Simulation summary

2H-WS2 (P63/mmc) with Te on 2.08% of the S sites (7.7×10²⁰ cm⁻³), bulk layered crystal, periodic array of neutral dopants, at the undoped r2SCAN+rVV10 lattice, no spin-orbit coupling by LAK on r²SCAN+rVV10 geometries (remark: not checked against measurements) → energy of the conduction-band valley on the K→H line at 0.25 of its length relative to the CB minimum, undoped host 0.163 eV, doping-induced change in the energy of the conduction valley at 0.25 of the way along K→H relative to the CBM 0.056 eV
MoSe₂ (2H polytype, P63/mmc) containing 3.2×10²⁰ Cl atoms per cm³ on 1% of its Se lattice sites, bulk, supercell with neutral dopants, fixed undoped r2SCAN+rVV10 lattice, Wyckoff site symmetry 3m, spin-orbit coupling omitted by r²SCAN on r²SCAN+rVV10 geometries (remark: not checked against measurements; another form is close in energy, and other methods may prefer it) → energy of the conduction-band valley on the K→H line at 0.25 of its length relative to the CB minimum, undoped host 0.179 eV, doping-induced change in the energy of the conduction valley at 0.25 of the way along K→H relative to the CBM 0.043 eV, valence-band maximum minus the K valence-valley energy, undoped host 0.323 eV, doping-induced change in the depth of the K valence valley below the VBM -0.005 eV